At the PBEsol level, MgCd2ZnTe4 (space group R3m) shows a Debye temperature derived from elastic moduli of 174.9 K.
At the SevenNet-l3i5 (machine-learned potential) level, Fe3RuPt8 (space group C2/m) (remark: not the ground state; doubtful: it relaxed to a cell whose proportions differ from the given one's by over 8%) shows a Debye temperature derived from elastic moduli of 262.0 K.
According to PBEsol, TeSe (space group C2) has a Debye temperature derived from elastic moduli of 197.4 K.
At the PBEsol level, BeInAlSe4 (space group I-4) shows a Debye temperature derived from elastic moduli of 267.6 K.
According to PBEsol, YNi4Sn (space group Cmmm) has a Debye temperature derived from elastic moduli of 389.1 K.
According to HSE06, monoclinic Ti₄BO (space group P2/m, monoclinic) has a Debye temperature derived from elastic moduli of 546.6 K.
According to HISS, trigonal ScSnIO₆ (space group P312, trigonal) has a Debye temperature derived from elastic moduli of 323.5 K.
According to PBEsol, rhombohedral SrSnTe₂ (space group R3̄m, rhombohedral) has a Debye temperature derived from elastic moduli of 205.5 K.
At the PBEsol level, LiCu2AsS4 (space group I-42m) shows a Debye temperature derived from elastic moduli of 326.1 K.
At the HSE06 level, orthorhombic Y₂Pt₂In (space group Immm, orthorhombic) shows a Debye temperature derived from elastic moduli of 236.7 K.
At the PBEsol level, MgCrO4 (space group Cmcm) shows a Debye temperature derived from elastic moduli of 532.1 K.
According to PBEsol, hexagonal ScCd₂ (space group P6/mmm, hexagonal) has a Debye temperature derived from elastic moduli of 280.8 K.
According to PBEsol, tetragonal Fr₂AsCl₅ (space group I4mm, tetragonal) has a Debye temperature derived from elastic moduli of 114.5 K.
At the PBEsol level, tetragonal NaLi₃Se₂ (space group P4̄m2, tetragonal) shows a Debye temperature derived from elastic moduli of 315.0 K.
At the r²SCAN level, V5Pt (space group Cmmm) shows a Debye temperature derived from elastic moduli of 401.1 K.
At the BEEF-vdW level, tetragonal Na₂BaS₂ (space group I4/mmm, tetragonal) shows a Debye temperature derived from elastic moduli of 192.2 K.